Simulation summary

Compound; Symmetry; System; Theory; Remark; Result
CoIr₂Zn; -; thin film exposing the (110) face, about 8 Å thick, with Ru for the outermost Co; r2SCAN meta-GGA; -; "N(E) within ~0.2 eV of EF 0.832 states/eV per atom; DOS spin polarization near EF -6.61 %; largest atomic spin magnetic moment 1.993 Bohr magnetons"
Fe₃Si; P6₃/mmc, No. 194; (0001) face, 4.1 Å film; vdW-DF-C09; -; "N(E) within ~0.2 eV of EF 1.063 states/eV per atom; DOS spin polarization near EF 11.95 %; largest atomic spin magnetic moment 1.864 Bohr magnetons"
NPtScTi₂; I4/mcm, No. 140; (100) face, 8.5 Å film; GAM; -; N(E) within ~0.2 eV of EF 0.852 states/eV per atom
NNbZr; P4/nmm, No. 129; (100) face, 9.9 Å film; r2SCAN meta-GGA; -; N(E) within ~0.2 eV of EF 0.499 states/eV per atom
MgPt₂Y; Fm3̄m, No. 225; (110) face, 9.4 Å film; r2SCAN meta-GGA; -; N(E) within ~0.2 eV of EF 0.431 states/eV per atom
Pt₅Rh₄; -; thin film exposing the (110) face, about 12 Å thick ({100} on the underlying cubic axes), with Ir for the outermost Pt; DFT-LDA; -; N(E) within ~0.2 eV of EF 1.591 states/eV per atom
LaSb₆Y₅; C2/m, No. 12; (010) face, 19.6 Å film; r2SCAN+rVV10; -; N(E) within ~0.2 eV of EF 0.202 states/eV per atom
VMoSi; P-62m; -; DFT (PBEsol); -; "N(E) within ~0.2 eV of EF 0.535 states/eV per atom; G_VRH 103.8 GPa; aggregate Young's modulus Y (VRH) 270.9 GPa; single-crystal elastic constant C11 359.5 GPa; single-crystal elastic constant C12 167.4 GPa; single-crystal elastic constant C13 178.5 GPa"
SrPd4Bi2; P42/mnm; (100) surface, 12.3 Å film; optB88-vdW; doubtful; N(E) within ~0.2 eV of EF 0.590 states/eV per atom
Ag₃GaSr; I4mm, No. 107; (100) face, 7.0 Å film; MS-B86bl; -; N(E) within ~0.2 eV of EF 0.540 states/eV per atom
SnAu; -; (110) film, about 15 Å thick; DFT-LDA; -; N(E) within ~0.2 eV of EF 0.434 states/eV per atom
GaLa₂Te; Cmcm, No. 63; (001) face, 13.1 Å film; HSE06 hybrid DFT; -; N(E) within ~0.2 eV of EF 0.585 states/eV per atom
ordered Hf₂.₅Zr₀.₅Co₂; P4/mmm, No. 123; -; r2SCAN meta-GGA; -; "N(E) within ~0.2 eV of EF 0.566 states/eV per atom; DOS spin polarization near EF 23.56 %; largest atomic spin magnetic moment 1.420 Bohr magnetons"
PdPt₃W₂; Pmm2, No. 25; (110) face, 6.8 Å film; mBEEF; -; N(E) within ~0.2 eV of EF 0.693 states/eV per atom
Sc4FeCo3; I4/mmm; (100) surface, 8.7 Å film; HISS; -; "N(E) within ~0.2 eV of EF 0.242 states/eV per atom; largest atomic spin magnetic moment 2.724 Bohr magnetons"
C₃Nb₂TaTi; R3m, No. 160; -; HSE03; -; N(E) within ~0.2 eV of EF 0.409 states/eV per atom
Ba₂InPt₂; C2/c, No. 15; -; r2SCAN+SOC; -; N(E) within ~0.2 eV of EF 0.373 states/eV per atom
B₄ReU; Cmmm, No. 65; (010) face, 13.9 Å film; MS1; -; N(E) within ~0.2 eV of EF 0.659 states/eV per atom
FePdSb₄; P2₁/c, No. 14; (010) face, 12.7 Å film; r2SCAN meta-GGA; -; N(E) within ~0.2 eV of EF 0.374 states/eV per atom
Pd5AuIn6; P2/m; (001) surface, 20.9 Å film; HSE06 hybrid DFT; -; N(E) within ~0.2 eV of EF 0.279 states/eV per atom
AsBa₂GePd₆; R3̄m, No. 166; (112̄0) face, 10.0 Å film; DFT (PBEsol); -; N(E) within ~0.2 eV of EF 0.337 states/eV per atom
Bi₂RhY; C2/m, No. 12; -; DFT (PBEsol); -; "N(E) within ~0.2 eV of EF 0.716 states/eV per atom; G_VRH 20.85 GPa; aggregate Young's modulus Y (VRH) 57.15 GPa; polycrystalline Poisson's ratio ν (Hill average) 0.370; longitudinal acoustic velocity (polycrystalline average) 3.098 km/s; transverse sound velocity vt of the polycrystalline aggregate 1.406 km/s"
MoTi₅; P1̄, No. 2; (001) face, 19.8 Å film; optPBE-vdW; -; N(E) within ~0.2 eV of EF 1.466 states/eV per atom
Co₂Ge₂Lu; I4/mmm, No. 139; (100) face, 5.8 Å film; vdW-DF-cx; -; N(E) within ~0.2 eV of EF 0.872 states/eV per atom